Simulation summary

[ωB97X-D3(BJ)] gas-phase reaction MoCl4 + CH3OH → Mo(CH3O)Cl3 + HCl: new Mo–O bond length in the first product = 1.82 Å, Mayer bond order of the new Mo-O bond in the first product = 1.06, Hirshfeld atomic charge of molybdenum in product 1 = 0.68 e, newly formed H–Cl bond distance in product 2 = 1.28 Å, Mayer bond order between the newly bonded H and Cl atoms in the second product = 0.99
[ωB97X-D3(BJ)] gaseous MoO2EtCl⁺, doublet, cation of: chloro(ethyl)dioxomolybdenum: molybdenum–oxygen distance (centre to ligand) = 1.646 Å, molybdenum–carbon distance (centre to ligand) = 2.322 Å, d(Mo–Cl) = 2.209 Å, θ(C–Mo–Cl) = 113 deg, minimum bond angle θ(C–Mo–O) = 105 deg, largest ∠C–Mo–O = 106 deg
[ωB97X-D3(BJ)] gaseous MoOCl2⁺, doublet, cation of: dichlorooxomolybdenum: d(Mo–O) = 1.617 Å, molybdenum–chlorine distance (centre to ligand) = 2.166 Å, angle subtended at Mo by two Cl atoms = 114 deg, θ(Cl–Mo–O) = 111 deg
[ωB97X-D3(BJ)] gaseous MoOS, name: oxosulfidomolybdenum: d(Mo–O) = 1.665 Å, d(Mo–S) = 2.109 Å, θ(O–Mo–S) = 116 deg
[B3LYP-D4/C-PCM] fourth transition state in the aqueous cleavage of the Mo-O bond of MoO2(OH)-OMoO2OH (a cluster model of MoO3) by two HF, 3 further explicit waters, etchant at 1 mol/L, its parts already together, a path on which the metal first binds the new group; at this point: Mo-O breaks: r(Mo–O_leaving) = 3.122 Å, modulus of the imaginary frequency ωi = 85 cm-1
[ωB97X-D3(BJ)] transition state of the gas-phase oxygen transfer MoOCl4 + CO → MoCl4 + CO2, reaction path with spin multiplicity 3: length of the breaking Mo–O bond = 1.80 Å, MBO(Mo–O) for the breaking bond = 1.20, length of the developing carbon–oxygen bond = 1.91 Å, MBO(C···O) for the bond being formed = 0.37
[ωB97X-D3(BJ)] gaseous MoOBr⁻, triplet, anion of: bromooxomolybdenum (remark: a ground state's spin is unsure): d(Mo–O) = 1.684 Å, d(Mo–Br) = 2.489 Å, θ(Br–Mo–O) = 134 deg
[PBE0-D3(BJ)] gaseous MoO2Cl2(NH2Me): Mo-O bond length (central atom to ligand) = 1.673 Å, smallest Mo-Cl interatomic distance, central atom to ligand = 2.280 Å, r_max(Mo–Cl), central atom to ligand = 2.345 Å, Mo-N bond length (central atom to ligand) = 2.285 Å, q(Mo) of the central atom, IAO = 1.59 e, Bader partial charge on the Mo centre = 2.53 e
[ωB97X-D3(BJ)] gaseous Mo(O)Me⁺, triplet, cation of: methyloxomolybdenum: d(Mo–O) = 1.614 Å, d(Mo–C) = 2.065 Å, θ(C–Mo–O) = 111 deg
[ωB97X-D3(BJ)] gaseous Mo(OMe)4⁻, quartet, anion of: tetramethoxomolybdenum (remark: a ground state's spin is unsure): molybdenum–oxygen distance (centre to ligand) = 1.993 Å, smallest ∠(O–Mo–O) = 90 deg, ∠(O–Mo–O)_max = 180 deg
[ωB97X-D3(BJ)] gas-phase reaction MoCl5 + HOSiH2OSiH2OH → Mo(OSiH2OSiH2OH)Cl4 + HCl, second reactant: a molecular model of a pair of neighbouring silanols; surface modeled: silica (remark: the new group bends back onto the metal, which a surface may not allow): new Mo–O bond length in the first product = 1.81 Å, Mayer bond order of the new Mo-O bond in the first product = 1.10, new H–O bond length in the first product = 0.97 Å, Mayer bond order of the new H-O bond in the first product = 0.91, Hirshfeld atomic charge of molybdenum in product 1 = 0.73 e
[B3LYP-D4/C-PCM] second transition state in the aqueous cleavage of the Mo-O bond of MoO2(OH)-OMoO2OH (a cluster model of MoO3) by HO2⁻ (keeping its O-O bond), 3 further explicit waters, etchant at 1 mol/L, a path on which the metal first binds the new group; at this point: H transfer: r(Mo–O_leaving) = 1.968 Å, modulus of the imaginary frequency ωi = 87 cm-1